Computed values

SrPb$_{2}$F$_{6}$ (space group I4/mmm) was studied in HSE06, where its theoretical least direct gap equals 6.08 eV.
TlAgTiTe$_{3}$ (space group P2$_{1}$/m) was studied in r2SCAN, where its formation energy equals -0.5 eV/atom.
Within HSE06, ordered HgI$_{0.5}$Br$_{1.5}$ (space group C2) is found to have a theoretical least direct gap of 2.37 eV.
Within r2SCAN, Zr$_{4}$PdCd (space group P4/mmm) is found to have a resistivity at 300 K of 63 μΩ cm.
Within r²SCAN+rVV10, Zn$_{2}$(TeO$_{3}$)Cl$_{2}$ (space group P2$_{1}$/m) is found to have a magnetic moment of 0.0 μB/atom.
Na2Sr(CO3)2 (space group P1) was studied in r2SCAN, where its electronic permittivity equals 2.47, its lowest optical vibration equals 83 cm⁻¹, its highest vibration at Γ, with the longitudinal shift equals 1570 cm⁻¹ and its polar coupling factor 1/ε∞ − 1/ε0 equals 0.285.
Within r²SCAN, of the electrons alone, at long wavelengths, perovskite potassium magnesium fluoride (space group Pm$\bar{3}$m) is found to have a birefringence of 0.000 and a refractive index of 1.426. As measured, it has a refractive index of 1.404 (at 632.8 nm).
K$_{22}$Si$_{10}$O$_{21}$ (space group P1) was studied in an independent-particle absorption spectrum (r²SCAN, shifted to HSE06's gap), where its birefringence at 589 nm equals 0.153, its refractive index at 589 nm equals 2.01 and its theoretical height of the onset of absorption above the band gap equals 0.01 eV.